DFT results

C2/m NbTe2(20-1) on I41/amd WB(001)
functional: r2SCAN+rVV10
work of separation: 1.42 J/m²
shortest distance across: 2.77 Å
contact potential: 0.398 eV

KTaO3 (100) grown on BaSnO3 (100)
functional: r2SCAN+rVV10
work of separation: 1.22 J/m²
shortest distance across: 2.06 Å
interface dipole: -2.23 eV

La2Hf2O7 (110) grown on ErNiSb (110)
functional: r2SCAN+rVV10
work of separation: 0.943 J/m²
shortest distance across: 1.99 Å
interface dipole: -1.76 eV

LuMg (100) grown on La2Si2O7 (011)
functional: r2SCAN+rVV10
remark: this method failed a lab check: work of separation
work of separation: 1.31 J/m²

Ag (111) grown on HfO2 (011) [Pbca]
functional: r2SCAN+rVV10
remark: this method failed a lab check: work of separation
work of separation: 0.952 J/m²

BaAgSb (10-10) grown on MgO (100)
functional: r2SCAN+rVV10
work of separation: 0.385 J/m²
shortest distance across: 2.42 Å
interface dipole: 0.447 eV

Nb5N6 (0001) grown on TmTl (111)
functional: r2SCAN+rVV10
work of separation: 3.73 J/m²
shortest distance across: 2.33 Å
contact potential: 0.417 eV

Ta2Se3 (10-1) grown on tetragonal HfO2 (001), lattice match 2
functional: r2SCAN+rVV10
remark: this method failed a lab check: work of separation
work of separation: 0.336 J/m²